DFT results

With optPBE-vdW, we obtain for monoclinic Na₂ZnSiSe₂S₂ [C2] a formation energy per atom of -1.0 eV atom⁻¹.

Calculations on TaMo7 [I4/mmm] with PET-OMat-S (machine-learned potential) yield a polycrystalline shear modulus in the Voigt-Reuss-Hill approximation of 104.6 GPa, a Hill Young's modulus E_H of 274.3 GPa, an elastic modulus C11 of 375.1 GPa, an elastic modulus C12 of 199.0 GPa, an elastic modulus C13 of 152.5 GPa and an elastic modulus C33 of 419.6 GPa.

Calculations on tetragonal La₅Cu [P4/mmm] with AM05 yield a DOS within ~0.4 eV of E_F of 1.343 states/eV per atom.

With r2SCAN+D4, we obtain for rhombohedral BeHg₃TeS₃ [R3m] a cell volume per atom of 25 Å3/atom.